Na₂IrF₆ (disodium hexafluoroiridate) (space group P3̄1m), neutral fluorine vacancy defect, 27-atom cell, from the pure elements by SevenNet-0 (machine-learned potential) → energy of formation 3.01 eV